Formula; Symmetry; System; Theory; Result
Sr3Zr3In2C2; P-4m2; -; PET-OMat-S (machine-learned potential); energy of formation -0.1 eV per atom
In₂SiGeO₇; #8; -0.8% uniaxial strain along [001]; PBE; mean electron mass 0.30 electron masses